First-principles data

Formula & Symmetry & Functional & Result \\
\hline
C$_9$H$_9$ClO$_3$ & P2$_1$ & r2SCAN+rVV10 & hole mass (along b) 1.9 m_e; hole mass (along a) 3.0 m_e; hole mass (normal to the ab plane) 24 m_e \\
potassium dihydrogen phosphate & I$\bar{4}$2d & r2SCAN meta-GGA & hole mass (in the ab plane) 19 m_e; hole mass (along c) 21 m_e \\
KCuTiS$_3$ & P2$_1$/m & r2SCAN meta-GGA & hole mass (along b) 0.48 m_e; hole mass (along [101]) 1.3 m_e \\
C$_{10}$H$_{10}$N$_4$ & P2$_1$2$_1$2 & r2SCAN+rVV10 & hole mass (along b) 0.90 m_e; hole mass (along a) 3.0 m_e; hole mass (along c) 7.0 m_e \\
Ga$_4$Sb$_2$O$_9$ & Pbam & r2SCAN meta-GGA & hole mass (along b) 1.8 m_e; hole mass (along a) 2.7 m_e; hole mass (along c) 17 m_e \\
Ba$_2$In(OH)$_7$ & C2/c & r2SCAN meta-GGA & hole mass (at 3° from [101]) 4.6 m_e; hole mass (along b) 14 m_e; hole mass (at 4° from [10−1]) 36 m_e \\
GaAmO$_3$ & P6$_3$/mmc & r2SCAN meta-GGA & hole mass (in the ab plane) 2.2 m_e \\
Sn$_3$GeTe$_4$ & R3m & r2SCAN+rVV10 & hole mass (in the ab plane) 0.14 m_e; hole mass (along c) 0.059 m_e \\
Sr$_2$PoBr$_2$ & P$\bar{3}$m1 & r2SCAN+rVV10 & hole mass (in the ab plane) 0.87 m_e; hole mass (along c) 14 m_e \\
cobalt manganite & P1 & r2SCAN+U & hole mass (at 11° from b) 4.9 m_e; hole mass (at 17° from [101]) 11 m_e; hole mass (at 23° from [10−1]) 25 m_e \\
calcium stannate & I4/mcm & r2SCAN meta-GGA & hole mass (in the ab plane) 3.4 m_e; hole mass (along c) 2.5 m_e \\
HgCoBr$_4$ & P$\bar{4}$2c & r2SCAN+U+rVV10 & hole mass (in the ab plane) 1.6 m_e; hole mass (along c) 1.6 m_e \\